First-principles data

Calculations on a Va$_{\mathrm{In}}^{0}$ center (site 6 of 6) in In$_3$NPSb [#8] (36 atoms per supercell, pure elements as reference) with GGA-PBEsol yield a formation energy of 2.75 eV.

With r²SCAN, we obtain for the (1 0 1) face of Ag$_2$RhMg$_3$ [#123] (film 9.1 angstroms in thickness) a D(E) averaged from about 0.2 eV below to about 0.2 eV above E$_F$ of 0.340 states/eV per atom.

Calculations on a 2D form of Sb$_2$S$_2$Te [#160] (1-layer) with r2SCAN+D3(BJ) (remark: doubtful) yield a conduction band minimum below the vacuum level of 3.95 eV.

With GGA-PBEsol, we obtain for a Mn$_{\mathrm{Zn}}$ center in B3 ZnO (site fraction 1/27) a ΔE$_{sub}$ of 0.50 eV.

Calculations on Al substituting for Mg in MgAuAg3 [C2/c] (1 in 6) with GGA-PBEsol yield a D(E) averaged from about 0.4 eV below to about 0.4 eV above E$_F$ of 0.278 states/eV per atom.

Calculations on the (110) surface of TaPd [P4/mmm] (3.9 Å film) with HSE yield a D(E) averaged from about 0.2 eV below to about 0.2 eV above E$_F$ of 0.695 states/eV per atom.

With LDA, we obtain for NbTiC [#160] a D(E) averaged from about 0.4 eV below to about 0.4 eV above E$_F$ of 0.757 states/eV per atom.

With r²SCAN, we obtain for the (1 0 0) face of Sn$_2$PdLa [#63] (film 11.2 angstroms in thickness) a D(E) averaged from about 0.2 eV below to about 0.2 eV above E$_F$ of 0.599 states/eV per atom.

Calculations on Mo substituting for V in VCr3 [P4/mmm] (1 in 8) with GGA-PBEsol yield a ΔE$_{sub}$ of 0.49 eV.

Calculations on a Ge$_{\mathrm{i}}^{0}$ center in Sc$_3$Ge$_4$ [#63] (42 atoms/cell) with GGA-PBEsol yield a D(E) averaged from about 0.4 eV below to about 0.4 eV above E$_F$ of 0.369 states/eV per atom.

With LDA, we obtain for GaPtSi [#216] a D(E) averaged from about 0.4 eV below to about 0.4 eV above E$_F$ of 0.316 states/eV per atom.

Calculations on the (0 1 0) face of Al$_2$InAsSb$_2$ [#44] (film 6.5 angstroms in thickness) with HSE yield a ⟨d$_{NN}$⟩ of 2.565 Å, a slab thickness d between the centres of the outermost atoms of 4.989 Å and a shortest nearest-neighbor distance of 2.460 Å.

Calculations on a Si$_{\mathrm{Ge}}$ center in SnIn$_2$GeTe$_4$ [#10] (site fraction 1/4) with LDA yield a ΔE$_{sub}$ of 0.59 eV.

Calculations on NiAu2 [C2/m] with GGA-PBEsol yield a formation enthalpy of 0.06 eV per atom.

With r2SCAN+D3(BJ)-ATM, we obtain for a Va$_{\mathrm{Mg}}^{0}$ center (site 2 of 2) in Ga$_2$Mg$_3$Si$_3$N$_8$ [#81] (32 atoms per supercell, pure elements as reference) (remark: doubtful: it includes the strain energy of another functional's geometry) a formation energy of 6.45 eV.

With HSE, we obtain for the (001) surface of AlGaIn₂Se₆ [C2/c, #15] (10.5-Å-thick slab) a ⟨d$_{NN}$⟩ of 2.449 Å, a slab thickness d between the centres of the outermost atoms of 11.12 Å and a shortest nearest-neighbor distance of 2.287 Å.

With r²SCAN, we obtain for PbLaSbO$_6$ [#149] a volume of 14.9 Å3/atom.

Calculations on an Y$_{\mathrm{U}}$ center in Ni$_2$UGe$_2$ [#139] (site fraction 1/6) with SevenNet-0 (machine-learned potential) yield a ΔE$_{sub}$ of -1.46 eV.

Calculations on the (1 1 1) face of USi$_3$ [#221] (film 11.5 angstroms in thickness) with r²SCAN yield a surface formation energy of 1.48 J/m2.

Calculations on Ru$_7$Hf$_4$Si$_6$ [#229] with r²SCAN yield a D(E) averaged from about 0.4 eV below to about 0.4 eV above E$_F$ of 0.558 states/eV per atom.

With GGA-PBEsol, we obtain for an O$_{\mathrm{i}}^{0}$ center in HfCo$_2$CSi [#63] (30 atoms/cell) a D(E) averaged from about 0.4 eV below to about 0.4 eV above E$_F$ of 0.681 states/eV per atom.

With GGA-PBEsol, we obtain for the (1 0 0) face of NbVO$_4$ [#35] (film 6.6 angstroms in thickness) a magnetic moment per atom of 0.27 μ_B/atom.

Calculations on a (100) surface slab of PdMgCa (film thickness ~14 Å) with HSE yield a computed band gap of 0.00 eV.

Calculations on PdLi$_2$Au$_4$ [#71] with PET-MAD-S 1.6 (machine-learned potential) yield a bulk modulus K of 98 GPa.